First-principles data

Within r²SCAN, NbSrO₂N [P4mm, no. 99] is found to have an average Bader charge of Sr of 1.61 e, an average Bader charge of Nb of 2.60 e, an average Bader charge of O of -1.34 e and an average Bader charge of N of -1.54 e. Ag7NbS6 [Pc] was studied in r²SCAN, where its average Bader charge of Ag equals 0.39 e, its average Bader charge of Nb equals 1.86 e and its average Bader charge of S equals -0.76 e. Within r²SCAN, MoMnGa [I4mm] is found to have an average Bader charge of Mo of -0.03 e, an average Bader charge of Mn of 0.25 e and an average Bader charge of Ga of -0.22 e. Within r²SCAN, Ni₃Yb₂B₆ [Cmmm, no. 65] is found to have an average Bader charge of Yb of 1.60 e, an average Bader charge of Ni of -0.11 e and an average Bader charge of B of -0.48 e. AlCrY₂C [P4/mmm, no. 123] was studied in r²SCAN, where its average Bader charge of Y equals 1.59 e, its average Bader charge of Cr equals 0.32 e, its average Bader charge of Al equals -1.47 e and its average Bader charge of C equals -2.03 e. Within r2SCAN+U, MnLa₂O₅ [P2₁/c, no. 14] is found to have an average Bader charge of La of 2.15 e, an average Bader charge of Mn of 1.98 e and an average Bader charge of O of -1.25 e. Within r²SCAN, Cu₆Pd₆La [Immm, no. 71] is found to have an average Bader charge of La of 1.60 e, an average Bader charge of Pd of -0.34 e and an average Bader charge of Cu of 0.07 e. Within r2SCAN+rVV10, C₁₄H₁₅FN₂O₂S [P1̄, no. 2] is found to have an average Bader charge of C of 0.29 e, an average Bader charge of H of 0.11 e, an average Bader charge of O of -1.20 e, an average Bader charge of N of -1.30 e, an average Bader charge of S of -0.07 e and an average Bader charge of F of -0.70 e. Within r²SCAN, CaPtAl2 [Cmcm] is found to have an average Bader charge of Ca of 1.38 e, an average Bader charge of Pt of -3.87 e and an average Bader charge of Al of 1.24 e. Within r²SCAN, VMnPd6 [P4/mmm] is found to have an average Bader charge of V of 1.30 e, an average Bader charge of Mn of 0.97 e and an average Bader charge of Pd of -0.38 e. Within r²SCAN, ErB₂C₂ [P4/mbm, no. 127] is found to have an average Bader charge of Er of 1.81 e, an average Bader charge of B of 1.74 e and an average Bader charge of C of -2.64 e. Within r2SCAN+U+rVV10, CrHgBr₃ [R3̄, no. 148] is found to have an average Bader charge of Hg of 0.03 e, an average Bader charge of Cr of 1.47 e and an average Bader charge of Br of -0.50 e. Al₅NbTi₂ [I4/mmm, no. 139] was studied in r²SCAN, where its average Bader charge of Ti equals 0.74 e, its average Bader charge of Nb equals -0.43 e and its average Bader charge of Al equals -0.21 e. TaIr2 [Cmmm] was studied in r²SCAN, where its average Bader charge of Ta equals 1.63 e and its average Bader charge of Ir equals -0.82 e. GeTeSe [Pmm2] was studied in r2SCAN+rVV10, where its average Bader charge of Ge equals 0.68 e, its average Bader charge of Te equals -0.15 e and its average Bader charge of Se equals -0.53 e. Ce₂H₂IBr₃ [P3m1, no. 156] was studied in r2SCAN+rVV10, where its average Bader charge of Ce equals 1.86 e, its average Bader charge of H equals -0.60 e, its average Bader charge of I equals -0.57 e and its average Bader charge of Br equals -0.65 e. PtTe [Cmcm, no. 63] was studied in r²SCAN, where its average Bader charge of Pt equals -0.41 e and its average Bader charge of Te equals 0.41 e. Within r2SCAN+rVV10, HgH [Fddd, no. 70] is found to have an average Bader charge of Hg of 0.01 e and an average Bader charge of H of -0.01 e. Within r²SCAN, AlCuTi₂ [P4/mmm, no. 123] is found to have an average Bader charge of Ti of 0.94 e, an average Bader charge of Cu of -1.49 e and an average Bader charge of Al of -0.39 e. Within r2SCAN+rVV10, SnIn₂Te₂ [C2/m, no. 12] is found to have an average Bader charge of In of 0.43 e, an average Bader charge of Sn of 0.59 e and an average Bader charge of Te of -0.73 e. Within r²SCAN, Ca3Zn8Sn3 [Immm] is found to have an average Bader charge of Ca of 1.37 e, an average Bader charge of Zn of -0.33 e and an average Bader charge of Sn of -0.50 e. InRhPt₂ [I4̄m2, no. 119] was studied in r²SCAN, where its average Bader charge of Pt equals -0.45 e, its average Bader charge of Rh equals -0.09 e and its average Bader charge of In equals 0.99 e. Within r2SCAN+U, hexagonal CrK₂F₆ is found to have an average Bader charge of K of 0.91 e, an average Bader charge of Cr of 2.31 e and an average Bader charge of F of -0.69 e. CaAg3 [P63/mmc] was studied in r²SCAN, where its average Bader charge of Ca equals 1.40 e and its average Bader charge of Ag equals -0.47 e.